Task: estimate the PBE+D3(BJ) result for Sn<sub>Bi</sub> (8-fold site) in Bi<sub>2</sub>SO<sub>5</sub> in Aem2 (on 1 of 8 sublattice sites).
Answer: total magnetization of the cell 1 Bohr magnetons